| compound | symmetry | case | theory | remark | result |
|---|---|---|---|---|---|
| RuO2/o-Hf0.5Zr0.5O2/RuO2 stack in short circuit ((001)-oriented Pca2_1 film, O-terminated (100) electrodes) | - | 10 cation planes thick, ordered alloy, rutile RuO2 strained to fit the film, abrupt single-domain model, polarization counted from cubic fluorite | r2SCAN+rVV10 | not checked against measurements; sensitive to spin | out-of-plane electric field Ez inside the film (negative if antiparallel to P) -7.2 MV/cm |
| rutile GeO2 | - | N_O–N_O complex, charge +1, spin 1/2, about C1 symmetry, nucleus: N with 1 N at 1.44 Å and 3 Ge at 1.92 to 2.08 Å, part of the defect, 1.44 Å from the atom with the most spin | DD-PBE0 on HSE06 geometries | this charge is never the stable one | isotropic hyperfine parameter A_iso of ¹⁴N -1.35 MHz; ¹⁴N dipolar HFCC A_dip (A∥ = A_iso + 2A_dip) 6.59 MHz; e²Qq/h (¹⁴N) 4.50 MHz; site spin magnetisation (Voronoi-cell integration) 0.105 electrons |
| the reaction NiCp(NO)* → Ni(cyclo[CCHCHCHCH])(NO)* + H* on Ni/Si-terminated NiSi(111) precovered with 1.9 (Cp) per nm² | - | 1.54 nm² cell | harmonic transition-state theory on optB88-vdW//rev-vdW-DF2 | the same calculation in rev-vdW-DF2 missed its lab check on clean surfaces' barriers; may be too fast, as any rise to the separated fragments isn't counted | log10 of the forward rate constant in s⁻¹ at 200 °C -1.2; log10 of the forward rate constant in s⁻¹ at 300 °C 1.2; log10 of the forward rate constant in s⁻¹ at 400 °C 2.9; log10 γ (reaction probability per gas-phase collision with the surface, no blocking by the layer, 300 °C) 0.0 |
| adsorbed HCOOH → adsorbed COOH + adsorbed H on Ir(111) bearing 2.5 Me-amd ligands per nm² | - | 1.61 nm² cell, Me-amd: N,N'-dimethylacetamidinate | harmonic transition-state theory on optB88-vdW//rev-vdW-DF2 | the same calculation in rev-vdW-DF2 missed its lab check on clean surfaces' barriers; any barrier to entering the layer is left out | log10 γ (reaction probability per gas-phase collision with the surface, no blocking by the layer, 300 °C) -1.9 |
| gaseous Ni(dmae)2⁻ | - | doublet, anion of: bis(2-dimethylaminoethoxo)nickel | ωB97X-D3(BJ) | - | Hirshfeld charge q(Ni) 0.01 e; Hirshfeld charge on each 2-dimethylaminoethoxo ligand -0.51 e; Hirshfeld spin population ρ_spin(Ni) 0.91; Hirshfeld spin population on each 2-dimethylaminoethoxo ligand 0.05 |
| low quartz (SiO2) | - | Na_i–N_O complex, lowest-energy structure taken separately for each charge | DFT (r2SCAN) | not checked against measurements | relaxation volume in charge state +1 with the Fermi level at the valence band maximum 18.0 Å3; relaxation volume (charge state +1, electron reservoir at the CBM) 32.9 Å3 |
| a-InGaZnO (In:Ga:Zn = 1:4:1) | - | O atom (of a hydroxyl; neighbours Zn at 1.91 Å (which has 4 O), In at 2.18 Å (6 O); H at 0.973 Å; 0.97 Å from the defect) at interstitial H (charge +1; as a hydroxyl; nearest metals Zn at 2.4 Å, Ga at 2.6 Å, In at 2.7 Å, Ga at 2.9 Å and Ga at 3.3 Å) | LAK ΔSCF on r2SCAN geometries | a learned potential made the glass; without the cell's charged background, about 0.2 eV higher per unit of positive charge | O 1s BE shift vs. mean O BE of the defect-free film 0.91 eV |
| SiH2Cl(ads) on TaSi2(10-12) (Si-term., 7.9 CH3/nm² preadsorbed) | - | surface cell area 1.53 nm² | rev-vdW-DF2 | this method missed its lab check on clean surfaces; the surface itself rearranges; the layer has a lower arrangement that the search missed | ΔEf (vs. SiH4(g), HCl(g), H2(g)) -1.49 eV; E_ads − E_ads(clean surface), positive if weaker 0.27 eV |
| intermediate in the aqueous cleavage of the Ge-Si bond of GeH3-SiH3 (a cluster model of SiGe) by OH⁻ with N(CH3)4⁺ | - | 3 further explicit waters, etchant at 1 mol/L, its parts already together, direct path with no adduct; at this point: with the bond broken and a new group on the center | ωB97M-V/SMD//B3LYP-D4 | - | intrinsic atomic orbital (IAO) charge on the Ge center 0.80 e; IAO charge on the leaving Si -0.29 e; WBI(Ge–O, new bond) 0.73 |
| a-InGaZnO (In:Ga:Zn = 2:1:1) | - | O atom (bonded to 2 In and 2 Zn; to 2 In and 1 Zn without the defect; 2.66 Å from the defect) at an O vacancy with one H 3.4 Å away (charge -1; as H on metal; the missing O was bonded to 3 In and 1 Zn; the metals nearest to the vacant site are Ga at 1.6 Å, In at 1.7 Å, In at 2.4 Å, Zn at 3.0 Å and In at 3.6 Å) | DFT (r2SCAN) | not checked against measurements; a learned potential made the glass; metals trap two of the electrons, and in HSE06 such forms are almost never as stable as charge +1; without the cell's charged background, about 0.2 eV higher per unit of positive charge; with the core hole its sign may differ | initial-state oxygen 1s core-electron binding energy minus its mean value in the film without defects -0.63 eV; initial-state ΔBE(O 1s) vs. the same atom without the defect 0.10 eV |
| a-InGaZnO (In:Ga:Zn = 1:1:2) | - | O atom (neighbours In at 2.04 Å (which has 5 O), In at 2.12 Å (6 O), In at 2.23 Å (6 O), Zn at 2.25 Å (5 O); 3.05 Å from the defect) at an O vacancy (charge +2; the missing O was bonded to 2 In, 1 Ga and 1 Zn; nearest metals In at 2.3 Å, Zn at 2.5 Å, Ga at 2.8 Å, In at 2.8 Å and Ga at 3.0 Å) | LAK on r2SCAN geometries | such values missed their lab check; a learned potential made the glass | ¹⁷O quadrupolar coupling constant C_Q -3.45 MHz; EFG asymmetry parameter η 0.56 |
| diamond cubic Si | - | Zn_Si–Zn_Si complex, lowest-energy structure taken separately for each charge | hybrid DFT (HSE06) | the spin is unsure | (−1/0) defect level above the top of the valence band 0.33 eV; linear pressure coefficient of ε(0/-1) − E_VBM 1 meV/GPa; pressure coefficient of EC − ε(0/-1) -19 meV/GPa |
| H_i near a-SiO2 on β-Ga2O3(-201) | - | 5.2 Å into the β-Ga2O3 from interface 2, bonded to 1 O at charge +1, bonded to 2 Ga at charge -1 | TASK | one site in one model; the H stays a proton, with its electrons on the stack's own atoms; its depth differs with its charge; the same calculation in HSE06 missed its lab check | U_eff (q = 0) -1.91 eV |
| uncovered (0001) face of ruthenium | - | band of the C-H stretch of CH3 bonded to N (the 4th highest in wavenumber of 7 such; 5 modes per cell) at the reacting site after the step Ta(NMe2)5 → Ta(NMe2)4* + NMe2*, cell area 1.0 nm² | DFT (PBEsol) | another conformer than in r2SCAN+rVV10; the product may have lower forms | average length of the stretching bonds 1.112 Å |
| HfO2 | Pca21 | Zr on Hf's site next to interstitial H, charge -1, C1 symmetry | RPBE at r2SCAN's lattice | - | minimum H-Hf bond distance at the defect site 1.956 Å |
| ligand exchange between VCl4 and SiH3N(CH3)2 to give V(N(CH3)2)Cl3 and SiH3Cl in the gas phase | - | - | ωB97M-V//ωB97X-D3(BJ) | - | Eckart transmission coefficient for the highest-energy transition state at 100 °C 1; Eckart transmission coefficient for the highest-energy transition state at 200 °C 1; Eckart transmission coefficient for the highest-energy transition state at 300 °C 1; Eckart transmission coefficient for the highest-energy transition state at 400 °C 1 |
| chlorine substituting for oxygen in amorphous indium gallium zinc oxide (In:Ga:Zn = 1:3:6) | - | - | DFT (r2SCAN) | a learned potential made the glass; not checked against measurements; some of the neutral vacancies are shallow in r2SCAN, and may ionise in a larger cell | standard deviation over sites of the Fermi level, counted upwards from the conduction band minimum, at which the ion takes two electrons and parts into a neutral O vacancy and a distant ion (charge +1) 0.33 eV |
| amorphous indium gallium zinc oxide (In:Ga:Zn = 3:1:1 in atomic ratio) with interstitial hydrogen | - | model 7 (168 atoms/cell), Fermi level at EC, reservoir ½H2 | HISS | a learned potential made the glass; the activation energy is too high, to judge by measurements | sum of the lowest formation energy and the long-range migration barrier, charge +1 0.09 eV |
| wurtzite GaN | P63mc | Ca on Ga's site next to F on N's site, charge 0, spin 1/2, about C1 symmetry, nucleus: F with 2 Ga at 1.96 to 1.98 Å and 1 Ca at 2.18 Å, part of the defect, 2.65 Å from the atom with the most spin | PBEsol on HSE06 geometries | this charge is never the stable one; in a test radical the isotropic part was over 25% off the all-electron value | ¹⁹F isotropic hfc constant 793 MHz; ¹⁹F axial hyperfine parameter (A∥ − a_iso)/2 72.7 MHz |
| the gas-phase abstraction SiH2Cl2 + Br → SiHCl2 + HBr | - | - | transition-state theory with Eckart tunneling on PW6B95-D3(BJ)//ωB97X-D3(BJ) | - | log₁₀[k∞(100 °C)/(cm³ molec⁻¹ s⁻¹)] -11.9; log₁₀[k∞(200 °C)/(cm³ molec⁻¹ s⁻¹)] -11.5; log₁₀[k∞(300 °C)/(cm³ molec⁻¹ s⁻¹)] -11.3; log₁₀[k∞(400 °C)/(cm³ molec⁻¹ s⁻¹)] -11.1 |
| rhombohedral zinc indium gallium oxide ZnInGaO4 | No. 160 | Al_In center, ordered structure, neutral defects at 1 × 10²⁰ cm⁻³, 300 K, RTA | r2SCAN + T-matrix and Boltzmann transport | this method missed its lab check; the real, disordered material conducts heat much less well | mean free path below which phonons carry 50% of the heat 170 nm |
| the gas-phase ligand exchange ScH2Cl + AlH3 → ScH3 + AlH2Cl | - | - | CCSD(T)//ωB97X-D3(BJ) | not checked against measurements | ΔH_rxn at 298 K 71.9 kJ/mol |
| reaction Ti(CH3)2Cp2* + H* → Ti(CH3)2(Cp)* + CpH* on Si-terminated C54-TiSi2(111) precovered with 13.2 H per nm² | - | surface cell area 1.82 nm² | harmonic transition-state theory on r2SCAN+rVV10//rev-vdW-DF2 | the same calculation in rev-vdW-DF2 missed its lab check on clean surfaces' barriers; the surface itself rearranges; the layer rearranges into a lower form than its reference; the layer has a lower arrangement that the search missed; the search may have missed a lower arrangement of the layer; may include a further rebuilding of the surface; only an estimate, as no saddle converged; may be too fast, as any rise to the separated fragments isn't counted | log10 of the forward reaction rate per site in s⁻¹ at unit coverages and 200 °C -4.7; log10 of the forward reaction rate per site in s⁻¹ at unit coverages and 300 °C -1.5; log10 of the forward reaction rate per site in s⁻¹ at unit coverages and 400 °C 0.8 |
| short-circuited metal-insulator-metal stack (metal: Pt(111), insulator: wurtzite AlN(0001)) | - | 8 cation planes thick, fcc Pt strained to fit the film, abrupt single-domain model, with 1/3 N added for each outermost cation at its top interface | LDA on r2SCAN+rVV10 geometries | not checked against measurements; an electrode reconstructed; such voltages were far off in lab checks, mostly with the wrong sign | built-in bias from the top-minus-bottom electron barrier difference at zero electric displacement -0.64 V |